DFT results

NiRhF6 (R-3) | PBEsol | ρ 4.881 g/cm3 | average distance from each atom to its closest neighbor 1.938 Å | a-axis lattice constant 4.921 Å | unit cell dimension c 13.41 Å | average nearest-neighbor distance at the 6-coordinate Ni site 1.941 Å
I (I4/mmm) | rev-vdW-DF2 | ρ 5.558 g/cm3 | average distance from each atom to its closest neighbor 3.223 Å | a-axis lattice constant 3.223 Å | average nearest-neighbor distance at the 4-coordinate I site 3.223 Å; vs experimental value: I2 (Cmce): density 4.94 g/cm³ (293 K, given as specific gravity)